bare Mo(110), surface Mo atom (bonded to 10 Mo, and to 2 C and Mg of the adsorbate; 0.1 Å above the adsorbate-free surface's top heavy atom; one of 2 alike) beside intact adsorbed MgCp2, coverage 0.89 per nm²
functional: PBEsol ΔSCF on r2SCAN+rVV10 geometries
remark: its lab check passed, but had no case like this; partly dissociated, with a bond stretched by over 18%
EB(Mo 3d5/2) (EF = 0, calibrated to one experimental line): 227.80 eV
binding energy offset of the molybdenum 3d5/2 photoemission peak from the substrate's own peak: -0.10 eV

interstitial-type H defect near the boundary of non-crystalline Al2O3 on non-crystalline SiO2, 3.6 Å deep in the amorphous SiO2 measured from interface #1, number of bonds: 1 to O for charge +1 e, 1 to Si for charge -1 e
functional: TASK
remark: one site in one model; its depth differs with its charge; the same calculation in HSE06 missed its lab check
effective U for charge state 0: -2.50 eV

fluorinated wurtzite ZnO(10-10) slab, 11.9 F per nm², C atom (bonded to 3 H and Si; one of 3 alike) of intact adsorbed SiMe3(NMe2), 0.75 nm⁻² coverage
functional: r2SCAN ΔSCF on r2SCAN+rVV10 geometries
remark: its lab check passed, but had no case like this; the surface is metastable, as it has a lower form; a bond of the surface opens
EB(C 1s) (adsorbate-free surface E_vac = 0, calibrated to one experimental line): 290.69 eV

α-quartz silicon dioxide, K(i), defect charge 0, electron spin 1/2, point symmetry ~C1
functional: HSE06
remark: this charge is never the stable one
total net spin on potassium atoms: 0.00 electrons
total net spin on oxygen atoms: 0.40 electrons
total net spin on silicon atoms: 0.59 electrons